Computed values

[r2SCAN+U] LiCo2O4 (P2/m), at 300 K: lattice thermal conductivity within one 100 nm grain (a) = 15 W/(m K), lattice thermal conductivity within one 100 nm grain (b) = 20 W/(m K), lattice thermal conductivity within one 100 nm grain (c) = 3.2 W/(m K)
[r2SCAN] SrCaHfTiO6 (F-43m): largest electrons' part of the Pockels coefficient = 0.06 pm/V, refractive index = 2.174
[r2SCAN] Pr3Si2S8Cl (C2/c, #15) (remark: has imaginary modes): most imaginary phonon frequency = -22 cm-1, highest phonon frequency = 576 cm-1, highest longitudinal phonon frequency at gamma = 576 cm-1
[r2SCAN] SrCaTi2N4 (P4mm, #99), absolute temperature 300 K: frequency below which heat is carried (50%) = 128 cm-1, frequency below which heat is carried (90%) = 533 cm-1